Simulation summary

formula	system	theory	remark	result
freestanding (101)-oriented ZrO2 thin film 8 cation layers thick, cut from the ferroelectric orthorhombic Pca2_1 phase	polar along c, each face carrying 3 HF per 37 Å² surface cell	r2SCAN+rVV10	not checked against measurements; it may have no barrier to the lower form; only metastable	distance between cation planes 1 and 2, counting from the positively polarised side 1.553 Å; distance between cation planes 2 and 3, counting from the positively polarised side 1.940 Å; distance between cation planes 3 and 4, counting from the positively polarised side 1.847 Å; distance between cation planes 4 and 5, counting from the positively polarised side 1.847 Å; distance between cation planes 5 and 6, counting from the positively polarised side 1.819 Å; distance between cation planes 6 and 7, counting from the positively polarised side 1.894 Å
unsupported (010) nanosheet comprising 6 cationic layers of antipolar Pbca-Hf0.5Zr0.5O2	indexed with a = 10.0 Å, b = 5.2 Å, c = 5.1 Å, alternating Hf/Zr layers, coverage of 5 H2O per 51 Å² surface cell on each side	r2SCAN+rVV10	not checked against measurements; some molecules are loosely bound and turn easily; sensitive to the arrangement of H	cation layer 1–2 spacing (numbering from the higher-E_vac side) 2.635 Å; cation layer 2–3 spacing (numbering from the higher-E_vac side) 2.620 Å; cation layer 3–4 spacing (numbering from the higher-E_vac side) 2.620 Å; cation layer 4–5 spacing (numbering from the higher-E_vac side) 2.619 Å; cation layer 5–6 spacing (numbering from the higher-E_vac side) 2.634 Å
freestanding (011)-oriented HfO2 thin film 8 cation layers thick, cut from the ferroelectric orthorhombic Pca2_1 phase	bulk polarization along c, 1×2 supercell, OH⁻ on the positive termination and H⁺ on the negative one, each at a coverage of 1 per 74 Å² cell	r2SCAN+rVV10	not checked against measurements	distance between cation planes 1 and 2, counting from the positively polarised side 1.353 Å; distance between cation planes 2 and 3, counting from the positively polarised side 2.006 Å; distance between cation planes 3 and 4, counting from the positively polarised side 1.699 Å; distance between cation planes 4 and 5, counting from the positively polarised side 1.853 Å; distance between cation planes 5 and 6, counting from the positively polarised side 1.705 Å; distance between cation planes 6 and 7, counting from the positively polarised side 1.911 Å